Compound; Symmetry; Case; Method; Result
Al5P3AsSb; R3m; (11-20) face, 6.0 Å film; HSE06; calculated smallest direct gap 0.622 eV
BaCaPdAg; C2; -; PET-OMat-S (machine-learned potential); bulk modulus 29 GPa
Pt3Pd5; R-3m; Au_Pd defect (site 3 of 3), 1 in 20; HSE06; density of states within about 0.4 eV of the Fermi level 1.183 states/eV per atom
PdSe6I2; P-1; sheet, 3 layers; HSE06+D3; ionization potential 6.20 eV